First-principles data

Crystal & Symmetry & System & Functional & n(0) (IPA) & Static birefringence Δn (IPA) & experimental value \\
\hline
6H-Ba$_{3}$SrTa$_{2}$O$_{9}$ & - & gap: HSE06, wavelength: 589, thickness: 500 & r2SCAN+rVV10 with independent particles and HSE06's gap, at long wavelengths & 1.93 & 0.063 & - \\
MoO3 & Pm-3m & gap: HSE06, wavelength: 589, thickness: 500 & r2SCAN with independent particles and HSE06's gap, at long wavelengths & 3.12 & 0.000 & MoO3 (Pnma): refractive index 2.3 \\
GeSbAs & Pnma & gap: own, wavelength: 589, thickness: 500 & r2SCAN with independent particles and r2SCAN's gap, at long wavelengths & 4.42 & 0.496 & - \\
Sr(N$_{3}$)Cl & P2$_{1}$/m & gap: HSE06, wavelength: 589, thickness: 500 & r2SCAN+rVV10 with independent particles and HSE06's gap, at long wavelengths & 1.87 & 0.583 & - \\
Ba$_{3}$NbSb$_{2}$NTe & Pnma & gap: HSE06, wavelength: 589, thickness: 100 & r2SCAN with independent particles and HSE06's gap, at long wavelengths & 2.82 & 0.367 & - \\
BaP8 & P-1 & gap: HSE06, wavelength: 589, thickness: 500 & r2SCAN with independent particles and HSE06's gap, at long wavelengths & 3.39 & 0.421 & - \\
KSiBO$_{4}$ & Pna2$_{1}$ & gap: HSE06, wavelength: 589, thickness: 500 & r2SCAN with independent particles and HSE06's gap, at long wavelengths & 1.57 & 0.010 & - \\
NaLaSn$_{2}$S$_{4}$ & I$\bar{4}$m2 & gap: own, wavelength: 589, thickness: 500 & r2SCAN with independent particles and r2SCAN+rVV10's gap, at long wavelengths & 3.79 & 1.011 & - \\
KCuHfS$_{3}$ & Cmcm & gap: HSE06, wavelength: 589, thickness: 500 & r2SCAN with independent particles and HSE06's gap, at long wavelengths & 2.54 & 0.360 & - \\
silicon diselenide & I$\bar{4}$2d & gap: HSE06, wavelength: 589, thickness: 500 & r2SCAN+rVV10 with independent particles and HSE06's gap, at long wavelengths & 2.50 & 0.086 & - \\